the study of a defect (r2SCAN, against HSE06's band edges) gives C on the P site in CdGe$_{2}$P$_{4}$Zn (#82) a defect formation energy (DFE) with E$_{F}$ at the center of the band gap, under defect-favoring growth conditions of 2.11 eV and an E$_{form}$ (lowest-energy defect site, midgap E$_{F}$, growth conditions favouring the defect) of 2.11 eV.